Simulation summary

Crystal; Space group; Functional; Mean distance from K to its 9 nearest neighbours [Å]
RbKIn2PbSn; Imm2; r²SCAN; 3.755